{"compound": "CdPSe2S", "system": "Sb on the Se site in a sheet, substituted fraction x = 1/12", "method": "N12", "computed largest energy gap near the Fermi level [eV]": 1.086, "computed energy separation between the highest filled and lowest empty states [eV]": 0.000}